When YTaAl [P4/nmm] is calculated with HSE06, the density of states within about 0.2 eV of the Fermi energy is 0.429 states/eV per atom.
When the (0001) surface of Ta2W3 [No. 166] (13.9 Å film) is calculated with r2SCAN+SOC, the density of states within about 0.2 eV of the Fermi energy is 0.738 states/eV per atom.
We ran HISS on the (10-10) surface of CrGe [No. 191] (10.0 Å film) and found that its density of states within about 0.2 eV of the Fermi energy is 0.275 states/eV per atom.
We ran PBEsol on the (11-20) surface of AgCuAl4 [No. 156] (7.1 Å film) (remark: doubtful) and found that its density of states within about 0.2 eV of the Fermi energy is 0.390 states/eV per atom.
When a (100)-oriented film of Pd4AgSn (about 8 Å thick (on the ordered crystal's own axes)) is calculated with HSE12, the density of states within about 0.2 eV of the Fermi energy is 0.266 states/eV per atom.
We ran HSE06 on the (100) surface of CaNiAgGe [P4/nmm] (7.9 Å film) and found that its density of states within about 0.2 eV of the Fermi energy is 0.287 states/eV per atom.
When the (100) surface of CaScTaIr2 [I-4m2] (6.5 Å film) is calculated with r2SCAN+rVV10, the density of states within about 0.2 eV of the Fermi energy is 0.915 states/eV per atom.
When the (001) surface of Pd2Au2Ag3 [No. 12] (12.5 Å film) is calculated with HSE06, the density of states within about 0.2 eV of the Fermi energy is 0.212 states/eV per atom.
We ran r2SCAN+SOC on the (11-20) surface of ScPdSi [No. 187] (4.2 Å film) and found that its density of states within about 0.2 eV of the Fermi energy is 0.608 states/eV per atom.
When the (100) surface of HfVGa [No. 129] (5.5 Å film) is calculated with HSE06, the density of states within about 0.2 eV of the Fermi energy is 0.692 states/eV per atom.
When the (11-20) surface of ordered Ta2Ga0.5Al0.5C [No. 187] (6.2 Å film) is calculated with r2SCAN, the density of states within about 0.2 eV of the Fermi energy is 0.518 states/eV per atom.
When the (100) surface of MgTiZn [No. 129] (7.9 Å film) is calculated with HSE06, the density of states within about 0.2 eV of the Fermi energy is 0.542 states/eV per atom.
We ran PBEsol on a (10-10)-oriented film of Mg6La2Ge3 (about 7 Å thick (on the ordered crystal's own axes)) and found that its density of states within about 0.2 eV of the Fermi energy is 0.376 states/eV per atom.
We ran OFR2 on the (110) surface of Pd8Ag [I4/mmm] (11.7 Å film) and found that its density of states within about 0.2 eV of the Fermi energy is 1.791 states/eV per atom.
When the (010) surface of TiNbRu3Al [Amm2] (8.6 Å film) is calculated with PBEsol, the density of states within about 0.2 eV of the Fermi energy is 0.721 states/eV per atom.
When the (110) surface of ScHfAg4 [No. 123] (9.9 Å film) is calculated with PBEsol, the density of states within about 0.2 eV of the Fermi energy is 0.690 states/eV per atom.